When PbRa (space group Cmcm) is calculated with r²SCAN, the shear modulus G is 14 GPa and the tensile modulus is 34 GPa. We ran HSE on K3Zn7InSn6Sb10 (space group R3c) and found that its average volume per atom is 31 Å³/atom. We ran AMSET, without screening, in r2SCAN with spin-orbit coupling on Cd2SbAs (space group P21/c) (temperature: 600, carriers: holes, doping: 19) and found that its μ_p at 600 K from AMSET is 70 cm2/V·s, its S (AMSET, p = 10¹⁹ cm⁻³, T = 600 K) is 127 μV K⁻¹ and its maximum p-type power factor at 600 K from AMSET is 20.4 μW/(cm K²). When GeNb (space group Pnma) is calculated with r²SCAN, the magnetization M is 0.0 Bohr magnetons per atom. We ran HSE on AsCdHgI (space group Pna2_1) and found that its calculated E_gap is 2.3 eV. When vanadium(V) oxide (space group C2/m) is calculated with derived from AMSET without the carriers' screening of phonons (r2SCAN's bands fitted to HSE06's, with spin-orbit coupling), and from the phonons' Boltzmann equation (r2SCAN+rVV10), the ZT_max (n-type, T = 900 K, κ_ph scaled from 300 K) is 0.070. We ran PBEsol, with HSE06's band energies on Al2InSb3 (space group P3m1) (carriers: holes) and found that its percentage of hole resistivity due to acoustic phonon scattering (rounded to the nearest 5%) is 10 % and its hole density-of-states effective mass (HSE06 bands) is 0.29 m₀. When As8BaGa2K3Mn6 (space group P-3m1) (double counting: fixed, bands: r2scan, kelvin: 600) is calculated with r2SCAN+DMFT at 600 K with a fixed double counting, paramagnetic, with an assumed rate for phonons, the DMFT-calculated specific electrical resistance at 600 K is 1281 μΩ·cm and the paramagnetic DMFT Seebeck coefficient at 600 K is 65 μV K⁻¹.